{"formula": "Al₄ZnMgO₈", "sg": "No. 216", "xc": "DFT-LDA", "me* [m_e]": 0.35}
{"formula": "LiSbO2", "sg": "P4mm", "case": "sheet, 1 layer", "xc": "DFT (r2SCAN)", "me* [m_e]": 0.34}
{"formula": "Al₂GaScO₆", "sg": "No. 146", "xc": "RPBE", "me* [m_e]": 0.49}
{"formula": "hexagonal MoTe₂", "xc": "rev-vdW-DF2", "me* [m_e]": 0.50}
{"formula": "Na4TiSnO6", "sg": "C2", "xc": "DFT (PBEsol)", "me* [m_e]": 0.77}
{"formula": "Al₂ScYN₄", "sg": "No. 166", "xc": "DFT (PBEsol)", "me* [m_e]": 0.32}
{"formula": "Mo2SeSTe2", "case": "sheet", "xc": "GLLB-SC", "me* [m_e]": 0.64}
{"formula": "HgAgTeI", "sg": "No. 51", "xc": "DFT (PBEsol)", "me* [m_e]": 0.28}
{"formula": "In₂ScN₃", "sg": "No. 71", "xc": "DFT (r2SCAN)", "me* [m_e]": 0.15}
{"formula": "La₂OSeS", "sg": "No. 31", "xc": "DFT (PBEsol)", "me* [m_e]": 0.64}
{"formula": "rhombohedral BN", "case": "atomically thin sheet, number of layers: 2", "xc": "r²SCAN+rVV10", "me* [m_e]": 0.48}
{"formula": "Li₃N", "sg": "No. 191", "xc": "WC", "me* [m_e]": 0.31}
{"formula": "Ba₂AgLiF₆", "sg": "No. 225", "xc": "DFT (PBE)", "me* [m_e]": 0.52}
{"formula": "Mo₄Te₃SSe₄", "case": "atomically thin sheet", "xc": "GLLB-SC", "me* [m_e]": 0.59}
{"formula": "ordered In₀.₇₅Ga₀.₂₅Te", "sg": "No. 6", "case": "atomically thin sheet, 1L", "xc": "PBE+D3(BJ)", "me* [m_e]": 0.19}
{"formula": "ZnCdRh4O8", "sg": "F-43m", "xc": "DFT (r2SCAN)", "me* [m_e]": 0.77}